First-principles data

rhombohedral Sr2Ba3Cl10 (space group R-3m) / G₀W₀@r²SCAN, before the exciton / calculated band gap by G0W0, before the exciton: 8.11 eV
K2Ag2SnSe4 (space group P2/c) / G₀W₀@r²SCAN, before the exciton / calculated band gap by G0W0, before the exciton: 2.13 eV
orthorhombic MoLa2O6 (space group P212121) / G₀W₀@r²SCAN, before the exciton / calculated band gap by G0W0, before the exciton: 4.36 eV
tetragonal BeCdO2 (space group I-42d) / G₀W₀@r²SCAN, before the exciton / calculated band gap by G0W0, before the exciton: 3.38 eV
triclinic AlRbBr6 (space group P1) / G₀W₀@r²SCAN, before the exciton / calculated band gap by G0W0, before the exciton: 4.67 eV
MgGaF5 (space group C2221) / G₀W₀@r²SCAN, before the exciton / calculated band gap by G0W0, before the exciton: 11.05 eV
Hg2Cd2ZnSe5 (space group I-4m2) / G₀W₀@r²SCAN, before the exciton / calculated band gap by G0W0, before the exciton: 0.72 eV
tetragonal GeSiO4 (space group I-4) / G₀W₀@r²SCAN, before the exciton / calculated band gap by G0W0, before the exciton: 8.63 eV
tetragonal CaB2C2 (space group I4/mcm) / G₀W₀@r²SCAN, before the exciton / calculated band gap by G0W0, before the exciton: 1.03 eV
monoclinic TlNaS3 (space group Cm) / G₀W₀@r²SCAN, before the exciton / calculated band gap by G0W0, before the exciton: 2.33 eV
orthorhombic SrB4S7 (space group Pmn21) / G₀W₀@r²SCAN, before the exciton / calculated band gap by G0W0, before the exciton: 4.37 eV
orthorhombic Li2Rb3I5 (space group Imm2) / G₀W₀@r²SCAN, before the exciton / calculated band gap by G0W0, before the exciton: 5.93 eV